crystal, system, functional, remark, result
the gas-phase dissociative electron attachment e⁻ + EtPO3H2 → PO(OH)2 + C2H5⁻, parent molecule: ethylphosphonic acid, ωB97M-V//ωB97X-D3(BJ), not checked against measurements, thermochemical threshold energy at 0 K 4.15 eV
Gd-doped wurtzite Ga0.75Sc0.25N with Gd on 4.17% of cation sites, "fully relaxed Ga34Sc12Gd2N48 supercell, one special quasi-random structure", HSE06 on r2SCAN+rVV10 geometries, this method missed its lab check; 4f levels left out, calculated band gap (counting any defect levels) 3.59 eV
the gas-phase dissociative electron attachment e⁻ + Ta(NtBu)(NMe2)2 → Ta(NtBu)(NMe2)⁻ + NMe2, -, PBE0-D3(BJ)//ωB97X-D3(BJ), not checked against measurements, thermochemical threshold energy at 0 K 3.36 eV
amorphous phase of In-Ga-Zn-O with 1:3:2 cation stoichiometry, "O atom (neighbours Ga at 1.86 Å (which has 3 O), Ga at 1.90 Å (4 O), In at 2.10 Å (5 O); 2.29 Å from the defect) at an O vacancy (charge +1; the missing O was bonded to 1 In, 1 Ga and 1 Zn; nearest metals Ga at 1.7 Å, Zn at 2.0 Å, In at 2.5 Å, Ga at 3.1 Å and In at 3.4 Å)", r2SCAN, not checked against measurements; a learned potential made the glass; this form is never the stable one in HSE06, isotropic ¹⁷O hyperfine coupling -65.3 MHz; principal ¹⁷O hyperfine value (smallest in size) -56.2 MHz; principal ¹⁷O hyperfine value (middle in size) -56.7 MHz; principal ¹⁷O hyperfine value (largest in size) -83.1 MHz